| formula | space group | functional | result |
|---|---|---|---|
| urea (CH4ON2) | P-421m | at 0 K, r2SCAN | largest clamped Pockels coefficient r 0.43 pm/V; largest clamped n³r 1.4 pm/V; largest clamped n³r over the permittivity along the field 0.46 pm/V |
| CuAlTeS | I212121 | at 0 K, r2SCAN | largest clamped Pockels coefficient r 0.61 pm/V; largest clamped n³r over the permittivity along the field 1.35 pm/V; clamped n³r in the best direction 12.3 pm/V |
| Ti<sub>2</sub>Sn<sub>3</sub>O<sub>10</sub> | P2<sub>1</sub> | at 0 K, r2SCAN | largest clamped Pockels coefficient r 22.18 pm/V; largest clamped n³r 228.9 pm/V; clamped n³r over the permittivity along the field in the best direction 5.91 pm/V |
| MgP<sub>4</sub>O<sub>6</sub>Cl<sub>10</sub> | P-1 | at 0 K, the Pockels tensor | largest clamped Pockels coefficient r 0.00 pm/V; clamped n³r over the permittivity along the field in the best direction 0.00 pm/V; largest clamped n³r 0.00 pm/V |
| Au<sub>2</sub>S<sub>3</sub> (gold(III) sulfide) | Fdd2 | at 0 K, r2SCAN+rVV10 | largest clamped Pockels coefficient r 5.29 pm/V; largest clamped n³r 102.1 pm/V; clamped n³r over the permittivity along the field in the best direction 13.59 pm/V |
| CuScSeS | P3m1 | at 0 K, r2SCAN | largest clamped Pockels coefficient r 5.08 pm/V; clamped n³r over the permittivity along the field in the best direction 12.75 pm/V; largest clamped n³r 160.7 pm/V |
| Mg<sub>2</sub>Sn<sub>2</sub>AsP<sub>3</sub> | C2 | at 0 K, r2SCAN+rVV10 | largest clamped Pockels coefficient r 3.58 pm/V; clamped n³r in the best direction 87.8 pm/V; largest clamped n³r over the permittivity along the field 8.01 pm/V |
| K<sub>6</sub>MgTe<sub>4</sub> | P6<sub>3</sub>mc | at 0 K, r2SCAN+rVV10 | largest clamped Pockels coefficient r 3.63 pm/V; largest clamped n³r 26.6 pm/V; clamped n³r over the permittivity along the field in the best direction 3.73 pm/V |